Calculated properties

DFT-r2SCAN run on Zn at the Σ9 (114)[1-10] symmetric tilt grain boundary in fcc Ir, substituting for Ir 1.7 Å from the boundary plane, one solute atom per 1.25 nm² (remark: this method missed its lab check) finished: segregation energy relative to a substitutional site in bulk Ir (negative = favorable segregation) = -0.12 eV